First-principles data

We ran PBE on a thin (101)-oriented layer of MnGa (slab thickness ca. 9 Å, Miller indices {111} in the underlying cubic lattice, Al substitution at the outermost Ga positions) and found that its work function φ is 4.58 eV. We ran LDA on a 2D sheet of FeOCl [Pmmn] (2 layers thick) and found that its work function φ is 6.57 eV. When the Ti$_2$CN (10$\bar{1}$0) surface [R$\bar{3}$m] (d$_{slab}$ = 3.5 Å) is calculated with PBEsol, the work function φ is 3.29 eV. We ran LDA on the Li$_2$VMoO$_4$ (010) surface [C2/m] (d$_{slab}$ = 5.5 Å) and found that its work function φ is 3.51 eV. We ran revPBE on a 2D sheet of ZrSnS$_2$Te$_2$ (remark: doubtful) and found that its work function φ is 5.03 eV. When the (100) surface of WMoSi4 [Cmmm] (9.0 Å film) is calculated with LDA, the work function φ is 4.76 eV. We ran r2SCAN+rVV10 on a (111) film of AuBi2 (about 8 Å thick, with Sn for the outermost Bi) and found that its work function φ is 4.18 eV. When a 2D sheet of TiSSe [P3m1] (3 layers thick) is calculated with LDA (remark: doubtful), the work function φ is 5.79 eV. We ran HSEsol on a sheet of WMoTe4 (remark: doubtful: this k-mesh is coarse for a metal) and found that its work function φ is 4.66 eV. We ran PBE+U+D3 on a sheet of SnCuO2 [P4mm] (2 layers) and found that its work function φ is 4.90 eV. We ran PBE on the VW$_2$Si$_6$ (001) surface [Immm] (d$_{slab}$ = 9.5 Å) and found that its work function φ is 4.87 eV. When a 2D sheet of NbWS$_3$Se [C2/m] (1L) is calculated with vdW-DF-C09 (remark: doubtful), the work function φ is 5.79 eV. We ran PBE on the (100) surface of TiTaCo2Si2 [Pmn21] (5.5 Å film) and found that its work function φ is 4.52 eV. We ran vdW-DF-cx on a 2D sheet of WSTe [Pm] (1L) and found that its work function φ is 4.49 eV. We ran PBE on the Ti$_2$Ag (001) surface [I4/mmm] (d$_{slab}$ = 12.1 Å) and found that its work function φ is 3.90 eV. We ran LDA on a 2D sheet of MoReSe$_2$S$_2$ and found that its work function φ is 4.57 eV.